Computed values

Q: What does r2SCAN with semicore states give for an O atom (bonded to 1 In and 3 Zn at 1.92 to 2.36 Å) in amorphous InGaZnO4 (cooled at 3 K/ps) (defect-free, quenched sample 1) (remark: such values missed their lab check; a learned potential made the glass)?
A: The quadrupole coupling C_Q of ¹⁷O is -2.35 MHz.